compound & case & functional & remark & energy of mixing from Bi3SbSe3Te3 and As3SbSe3Te3 as such sheets [meV/atom] \\
\hline
BiAs₂SbSe₃Te₃ & two-dimensional crystal & HSE06 & doubtful: it includes the strain energy of another functional's geometry & 7.235 \\